DFT results

rev-vdW-DF2 predicts that CH3CH2O adsorbed on Ru(0001) precovered with 1.9 chd per nm² (1.59 nm² cell, chd: 1,3-cyclohexadiene) has a minimum adsorbate–surface O–Ru distance of 2.18 Å, a longest C-H bond length in the adsorbate of 1.11 Å, a carbon–carbon bond length in the adsorbate of 1.52 Å and a r(C–O) within the adsorbate of 1.43 Å.